## baddeleyite-type HfO$_2$, zirconium–tungsten defect pair (Zr$_{\mathrm{Hf}}$–W$_{\mathrm{Hf}}$), charge +1, spin 1/2, about C1 symmetry, nucleus: Hf with 7 O at 2.04 to 2.28 Å, 3.41 Å from the atom with the most spin
PBEsol on HSE06 geometries results
integrated spin magnetization in the atom's Voronoi volume: 0.010 electrons

## 4H-SiC, nitrogen–magnesium defect pair (N$_{\mathrm{C}}$–Mg$_{\mathrm{Si}}$), 4H polytype, charge +1, spin 1, on the hexagonal site of C and the quasi-cubic site of Si, about Cs symmetry, nucleus: Si with 4 C at 1.85 to 1.88 Å, 1.85 Å from the atom with the most spin, mean of 2 alike, the higher in isotropic coupling's size of 2 such
PBEsol on HSE06 geometries results
integrated spin magnetization in the atom's Voronoi volume: 0.005 electrons